The initial uptake of bis(ethylcyclopentadienyl)ruthenium after the inhibitor 1-octanethiol (100 Pa; a full layer wherever it stays) on bare Cu(111) versus methylated amorphous SiO2 (SiOCH model) with 2.8 Si-CH3 per nm² and 1.4 OH per nm² (P_prec = 10 Pa) was studied in transition-state theory on r2SCAN+rVV10 (no better than guessing on published processes) (remark: this method missed its lab check on sticking probabilities; first steps on ideal surfaces, not a film's selectivity; one patch of a glass that a learned potential made; the limits are for a further step that takes 1 s or no time; the slab may have a lower form; this approach missed its lab check on selectivity; uptake on Cu(111) is rough; uptake on SiOCH may be too high), where its lower limit of log10 of the uptake rate on Cu(111) over that on SiOCH (150 °C) equals -92.0, its lower limit of log10 of the uptake rate on Cu(111) over that on SiOCH (250 °C) equals -71.9, its upper limit of log10 of the uptake rate on Cu(111) over that on SiOCH (150 °C) equals -79.9 and its upper limit of log10 of the uptake rate on Cu(111) over that on SiOCH (250 °C) equals -65.3.